First-principles data

MoOCl4(ads) → MoOCl3(ads) + Cl(ads) on MoSi2(112) (tetragonal, Si termination, H precoverage 7.3 nm⁻²), slab area 1.24 × 10⁻¹⁴ cm² per cell | harmonic transition-state theory on RPBE//rev-vdW-DF2 (remark: the saddle has no imaginary mode on a rigid slab; the surface itself rearranges; the layer rearranges into a higher form than its reference, and a lower one may exist; any barrier to entering the layer is left out; may be too fast, as any rise to the separated fragments isn't counted) | log10 of the reactive sticking coefficient at 300 °C, neglecting site blocking by the layer -2.4
reaction Cu(hfac)2* → Cu(hfac)* + hfac* on Al-terminated θ-CuAl2(001) precovered with 10.9 H per nm², 1.83 nm² cell, hfac: hexafluoroacetylacetonate | harmonic transition-state theory on rev-vdW-DF2 (remark: this method missed its lab check on clean surfaces' barriers; the saddle has no imaginary mode on a rigid slab; the surface itself rearranges; the layer rearranges into a higher form than its reference, and a lower one may exist; may be too fast, as any rise to the separated fragments isn't counted) | log10 of the reactive sticking coefficient at 300 °C, neglecting site blocking by the layer 0.0
the reaction CH3OH* → CH3O* + H* on Mo(110) precovered with 1.1 PhMe per nm², 1.75 nm² cell | harmonic transition-state theory on rev-vdW-DF2 (remark: this method missed its lab check on clean surfaces' barriers; any barrier to entering the layer is left out) | log10 of the reactive sticking coefficient at 300 °C, neglecting site blocking by the layer 0.0
SiHCl3* → SiCl3* + H* over Si-terminated Mo3Si(110) in the presence of 3.7 PF3 per nm², slab area 1.35 × 10⁻¹⁴ cm² per cell | harmonic transition-state theory on rev-vdW-DF2 (remark: this method missed its lab check on clean surfaces' barriers; any barrier to entering the layer is left out; may be too fast, as any rise to the separated fragments isn't counted) | log10 of the reactive sticking coefficient at 300 °C, neglecting site blocking by the layer -3.3
Cl loss from adsorbed SiHCl3 to give SiHCl2* and Cl* on the Co/Si termination of CoSi(100) after preadsorption of 3.4 CH2CHCH2/nm², slab area 1.17 × 10⁻¹⁴ cm² per cell | harmonic transition-state theory on r²SCAN+rVV10//rev-vdW-DF2 (remark: the same calculation in rev-vdW-DF2 missed its lab check on clean surfaces' barriers; the barrier may be too high, as the path starts above the reactants' lowest state; the layer rearranges into a higher form than its reference, and a lower one may exist; the barrier may be too low, as DFT didn't follow the whole path; the slab's lower magnetic state isn't used) | log10 of the reactive sticking coefficient at 300 °C, neglecting site blocking by the layer -1.9
SiH2I2* ⟶ SiH2I* + I* on a 6.3 nm⁻² I-precovered, Si-terminated CoSi2(111) surface, slab area 1.12 × 10⁻¹⁴ cm² per cell | harmonic transition-state theory on RPBE//rev-vdW-DF2 (remark: the layer has a lower arrangement that the search missed; a lower path may have been missed) | log10 of the reactive sticking coefficient at 300 °C, neglecting site blocking by the layer -25.3
reaction Ir(MeCp)(chd)* → Ir(cyclo[CH2CHCHCHCHCH])(MeCp)* + H* on Ir(211) precovered with 7.7 NH per nm², 1.82 nm² cell, chd: 1,3-cyclohexadiene | harmonic transition-state theory on RPBE//rev-vdW-DF2 (remark: the barrier may be far too high, as the path may not begin at the reactant's lowest pose; the barrier may be too low, as DFT didn't follow the whole path; DFT didn't follow the whole path; may be too fast, as any rise to the separated fragments isn't counted) | log10 of the reactive sticking coefficient at 300 °C, neglecting site blocking by the layer -30.5
the reaction (CH3)2NNH2* → N(CH3)2* + NH2* on Rh(111) precovered with 3.0 CH2CHCH2 per nm², 1.01 nm² cell | harmonic transition-state theory on optB88-vdW//rev-vdW-DF2 (remark: the same calculation in rev-vdW-DF2 missed its lab check on clean surfaces' barriers; any barrier to entering the layer is left out; may be too fast, as any rise to the separated fragments isn't counted) | log10 of the reactive sticking coefficient at 300 °C, neglecting site blocking by the layer -0.1
reaction Ru(CH2CHCHCH2)(PhEt)* → Ru(CH2CHCHCH)(PhEt)* + H* on Ru(10-15) precovered with 11.8 H per nm², 1.69 nm² cell, PhEt: ethylbenzene | harmonic transition-state theory on optB88-vdW//rev-vdW-DF2 (remark: the same calculation in rev-vdW-DF2 missed its lab check on clean surfaces' barriers; the barrier may be too low, as DFT didn't follow the whole path; may be too fast, as any rise to the separated fragments isn't counted) | log10 of the reactive sticking coefficient at 300 °C, neglecting site blocking by the layer 0.0
H loss from adsorbed Si3H8 to give SiH3SiHSiH3* and H* on the Ni/Si termination of NiSi(111) after preadsorption of 8.6 CO/nm², slab area 1.16 × 10⁻¹⁴ cm² per cell | harmonic transition-state theory on rev-vdW-DF2 (remark: this method missed its lab check on clean surfaces' barriers; the barrier may be too high, as the path starts above the reactants' lowest state; the surface itself rearranges; the layer rearranges into a higher form than its reference, and a lower one may exist) | log10 of the reactive sticking coefficient at 300 °C, neglecting site blocking by the layer -17.2
reaction Ru(acac)2(CO)2* → Ru(acac)2(CO)* + CO* on Al-terminated RuAl(100) precovered with 11.2 H per nm², 1.61 nm² cell, acac: acetylacetonate | harmonic transition-state theory on optB88-vdW//rev-vdW-DF2 (remark: the same calculation in rev-vdW-DF2 missed its lab check on clean surfaces' barriers; any barrier to entering the layer is left out; may be too fast, as any rise to the separated fragments isn't counted) | log10 of the reactive sticking coefficient at 300 °C, neglecting site blocking by the layer 0.0
surface reaction Rh(CH2CHCH2)(CO)2* ⟶ Rh(CH2CCH2)(CO)2* + H* over Si-terminated MnP-type RhSi (011) (b < a < c) bearing 12.6 Si per nm² of precoverage, slab area 1.58 × 10⁻¹⁴ cm² per cell | harmonic transition-state theory on r²SCAN+rVV10//rev-vdW-DF2 (remark: the same calculation in rev-vdW-DF2 missed its lab check on clean surfaces' barriers; the barrier may be too high, as the path starts above the reactants' lowest state; the search may have missed a lower arrangement of the layer; may be too fast, as any rise to the separated fragments isn't counted) | log10 of the reaction probability per gas-surface collision at 300 °C -2.7